Calculated properties

Compound	Symmetry	System	Theory	Remark	Highest phonon wavenumber at q = 0 (without LO–TO splitting) [1/cm]
IrCr2	Cmcm	strained +2.25% in shear between [100] and [010]	GGA-PBEsol	without LO-TO splitting	277